Sc2Fe2N3Cl3 [P-6m2] | r2SCAN (remark: not the ground state; doubtful: it includes the strain energy of another functional's geometry) | formation energy from the elements -0.90 eV atom⁻¹